- iron platinum palladium phosphide FePt4PdP in P4/mmm, no. 123: N12 (remark: doubtful: it includes the strain energy of another functional's geometry) E_form -0.3 eV atom⁻¹
- RaP2O6 in P-31m: SCAN E_form -2.5 eV atom⁻¹
- Ni-Ga compound Ni3Ga in Fm-3m, no. 225: LAK E_form -0.2 eV atom⁻¹
- Fe-Pb-Al compound Fe5PbAl4 in P4/mmm, no. 123: DFT (LDA) (remark: doubtful: it includes the strain energy of another functional's geometry) E_form -0.1 eV atom⁻¹
- La-Fe-Co-Sn compound La6FeCoSn2 in I4mm, no. 107: DFT-r2SCAN (remark: doubtful: it includes the strain energy of another functional's geometry) E_form -0.4 eV atom⁻¹
- Ga3AlAsSb3 in R3m, no. 160: SevenNet-l3i5 (machine-learned potential) E_form -0.2 eV atom⁻¹
- Mg-Ni-Al compound MgNi2Al in P4/mmm, no. 123: DFT-HSE06 E_form -0.5 eV atom⁻¹
- scandium telluride ScTe2 in Immm, no. 71: SevenNet-l3i5 (machine-learned potential) E_form -1.0 eV atom⁻¹
- vanadium tungsten carbide V3WC4 in P4/mmm, no. 123: MACE-MPA-0 (machine-learned potential) E_form -0.3 eV atom⁻¹
- WMo3P6Sb2 in Cm, no. 8: DFT-HSE06 (remark: doubtful: it includes the strain energy of another functional's geometry) E_form -0.4 eV atom⁻¹
- Ga2Al4Sb3As3 in P3m1, no. 156: DFT-HSE06 (remark: doubtful: it includes the strain energy of another functional's geometry) E_form -0.4 eV atom⁻¹
- Zr4N2O5 in I4cm, no. 108: DFT-PBEsol E_form -2.9 eV atom⁻¹